formula; method; remark; log₁₀(p/cm⁻³); acceptor depth [eV]; log10 of the solubility limit in cm⁻³; dopant chemical potential relative to saturation [eV]
aluminum-doped 4H-SiC with a doping concentration of 10^20.5 cm⁻³, grown at 1900 °C, an anion share of 0.8 and a hydrogen pressure of 10^0 bar; VASP (PBEsol); hydrogen from H2 or its compound with the anion, whichever gives it the lower chemical potential; 20.50; 0.160; 20.40; 0.0856